Computed values

We ran HSE06 hybrid DFT on interstitial O near the interface of amorphous HfO2 on amorphous In2O3 (6.9 Å into the amorphous In2O3 from interface 1, bonded to 2 O at charge +2, bonded to 4 In at charge -2) (remark: one site in one model; the glass itself may hold the carrier; its depth differs with its charge; this method missed its lab check) and found that its (+2/0) charge transition level above the VBM of amorphous In2O3 is 1.38 eV, its EC − Et (+2/0, a-In2O3) is 0.65 eV, its (+2/0) charge transition level above the VBM of amorphous HfO2 is 1.57 eV, its EC − Et (+2/0, a-HfO2) is 3.98 eV, its (0/-2) charge transition level above the VBM of amorphous In2O3 is 1.90 eV and its EC − Et (0/-2, a-In2O3) is 0.14 eV.